Computed values

| crystal | symmetry | theory | result |
|---|---|---|---|
| Rh2Pt3Cu3 | Immm | r²SCAN | mean Bader charge (Rh) 0.05 e; mean Bader charge (Pt) -0.40 e; mean Bader charge (Cu) 0.37 e |
| Y$_{2}$ZnGa | P4/mmm, #123 | r²SCAN | mean Bader charge (Y) 1.47 e; mean Bader charge (Zn) -1.32 e; mean Bader charge (Ga) -1.62 e |
| NiRhSi | P4/nmm | r²SCAN | mean Bader charge (Ni) -0.24 e; mean Bader charge (Rh) -0.50 e; mean Bader charge (Si) 0.75 e |
| MgZnSe$_{2}$ | Cm, #8 | r²SCAN+rVV10 | mean Bader charge (Mg) 1.65 e; mean Bader charge (Zn) 0.84 e; mean Bader charge (Se) -1.24 e |
| Y$_{3}$SnTe$_{2}$ | Immm, #71 | r²SCAN+rVV10 | mean Bader charge (Y) 1.68 e; mean Bader charge (Sn) -2.03 e; mean Bader charge (Te) -1.50 e |
| Ba$_{3}$SiN$_{3}$H | Cmce, #64 | r²SCAN | mean Bader charge (Ba) 1.37 e; mean Bader charge (Si) 3.10 e; mean Bader charge (N) -2.15 e; mean Bader charge (H) -0.74 e |
| Ra$_{2}$PoO | P4/nmm, #129 | r²SCAN+rVV10 | mean Bader charge (Ra) 1.45 e; mean Bader charge (Po) -1.40 e; mean Bader charge (O) -1.51 e |
| Ir$_{4}$Zn$_{3}$Ga | I4/mmm, #139 | r²SCAN | mean Bader charge (Ir) -0.69 e; mean Bader charge (Zn) 0.63 e; mean Bader charge (Ga) 0.87 e |
| KCuRhBr$_{6}$ | C2, #5 | r²SCAN+U+rVV10 | mean Bader charge (K) 0.85 e; mean Bader charge (Cu) 0.84 e; mean Bader charge (Rh) 0.75 e; mean Bader charge (Br) -0.41 e |
| Dy$_{4}$GaSbS$_{9}$ | Aea2, #41 | r²SCAN | mean Bader charge (Dy) 1.98 e; mean Bader charge (Ga) 1.34 e; mean Bader charge (Sb) 1.24 e; mean Bader charge (S) -1.17 e |
| Cs8I5Br3 | R-3m | r²SCAN+rVV10 | mean Bader charge (Cs) 0.82 e; mean Bader charge (I) -0.81 e; mean Bader charge (Br) -0.84 e |
| C22H28Cl6O2Sn2 | P-1 | r²SCAN+rVV10 | mean Bader charge (Sn) 1.94 e; mean Bader charge (H) 0.04 e; mean Bader charge (C) 0.03 e; mean Bader charge (O) -1.12 e; mean Bader charge (Cl) -0.60 e |